Within HSE06, a single oxygen vacancy with an added NH unit near the amorphous Al₂O₃/amorphous SiO₂ heterointerface (0.6 Å from interface 1 on the amorphous Al₂O₃ side) (remark: one site in one model; shallow levels aren't counted) is found to have a stable charge state q at E_F = E_V (amorphous Al₂O₃) of 2 e and a defect charge state with the Fermi level at the conduction band edge of amorphous Al₂O₃ of 0.00 e.